DFT results

r²SCAN+rVV10 shifted to the HSE06 gap run on triclinic Cl8 Cs1 Np1 Pb2 (P-1) finished: index of refraction at 589 nm along a principal axis tilted 24° from b = 1.85, RI at 589 nm (16° from the c axis) = 1.92, n(589 nm) at 25° from the a axis = 1.96